Computed values

| Formula | Symmetry | System | Theory | Remark | ΔHf [eV atom⁻¹] |
|---|---|---|---|---|---|
| Al3Ag4 | R3m | - | DFT (LDA) | doubtful: it includes the strain energy of another functional's geometry | -0.06 |
| HfPt3S8 | C2/m | sheet, 1 layer | MACE-MPA-0+D3(BJ) (machine-learned potential) | - | -0.53 |